Li4H16PN3C4O12 (space group P1) | r2SCAN+rVV10 | average electron effective mass 0.72 mₑ
BaHfAsPO8 (space group Cm), (100) plane strained biaxially by +0.8% | r²SCAN (remark: doubtful) | average electron effective mass 1.59 mₑ
LiHg2InSe2S2 (space group P-4), (001) plane strained biaxially by +2% | GGA-PBEsol | average electron effective mass 0.09 mₑ
In2GaAlO6 (space group Cm), -0.5% biaxial strain in the (010) plane | mBJ | average electron effective mass 0.35 mₑ
wolframite-type ScTaO4 (space group P2/c), uniaxial [010] strain of +1.2% | r²SCAN (remark: doubtful) | average electron effective mass 1.54 mₑ
CaInBr3 (space group Pnma) | r²SCAN | average electron effective mass 0.65 mₑ
PbNi2Cl6 (space group P-31m) | r²SCAN (remark: doubtful) | average electron effective mass 2.11 mₑ
LaInS2 (space group R-3m), at 1.5 GPa | GGA-PBEsol | average electron effective mass 1.03 mₑ
Li2HPS4 (space group P1) | GGA-PBEsol (remark: doubtful) | average electron effective mass 1.29 mₑ
InGa4P2As3 (space group Imm2) | r2SCAN+rVV10 | average electron effective mass 0.07 mₑ
SrPtH4 (space group Immm) | r²SCAN | average electron effective mass 0.30 mₑ
Sr2Bi2O2Se3 (space group C2/m), (001) plane strained biaxially by +1.5% | r²SCAN (remark: doubtful) | average electron effective mass 0.34 mₑ